First-principles data

[TASK] tetragonal ZnPb3S4 (P4/mmm) (remark: doubtful): effective mass of electrons = 0.37 m_e
[r2SCAN+D3(BJ)] monoclinic MoW3S4O4 (Pm): effective mass of electrons = 0.60 m_e
[SCAN+rVV10] monoclinic InRb2CsCl4 (P2/m): effective mass of electrons = 0.71 m_e
[HISS] rhombohedral Ba2CsO6At (R-3): effective mass of electrons = 0.69 m_e
[M11-L] monoclinic GaBP2 (Cm): effective mass of electrons = 0.35 m_e
[AM05] monoclinic Bi2Sn2Te2S3 (Cm) (remark: doubtful: the gap is so narrow that the bands may be inverted): effective mass of electrons = 0.27 m_e
[DFT-HSE06] tetragonal Zn5S2Se2Te (I-4m2): effective mass of electrons = 0.15 m_e
[TASK] tetragonal MoCs2OCl5 (I4mm) (remark: doubtful): effective mass of electrons = 3.37 m_e
[DFT-HSE06] Ge5S2SeTe2 (C2/m) (remark: doubtful): effective mass of electrons = 0.14 m_e
[DFT-r2SCAN] monoclinic AlGaSc2N4 (P2/m) (remark: doubtful): effective mass of electrons = 0.44 m_e
[DFT-PBEsol] monoclinic NbHf2Ag2PO10 (C2): effective mass of electrons = 0.52 m_e
[DFT-r2SCAN] monoclinic AgTl4Br3I2 (C2/m): effective mass of electrons = 0.48 m_e
[mTASK] rhombohedral AgMgI3 (R-3): effective mass of electrons = 1.79 m_e
[DFT-r2SCAN] AgPN2 (I-42d): effective mass of electrons = 0.47 m_e
[rVV10] monoclinic InSeI (C2/m) (remark: doubtful: it relaxed to a cell whose proportions differ from the given one's by over 8%): effective mass of electrons = 0.13 m_e
[DFT-r2SCAN] orthorhombic ZnMg2S2Se (Cmc2_1): effective mass of electrons = 0.23 m_e